r2SCAN gives heavily indium-doped 3C-SiC (F-43m) with 1.56% carbon-site substitution (7.6×10²⁰ cm⁻³) (regularly spaced neutral dopants, constrained to the pristine r2SCAN cell, no SO coupling) (remark: not checked against measurements) a computed mean energy of the majority-spin In p level in the gap (above the valence band edge) of 1.35 eV, a computed bottom of the majority-spin In p level in the gap (above the valence band edge) of 0.98 eV, a computed top of the majority-spin In p level in the gap (above the valence band edge) of 1.63 eV, a degree of filling of the majority-spin indium p level in the forbidden gap of 100 % and a share on In of the majority-spin In p level in the gap of 31 %.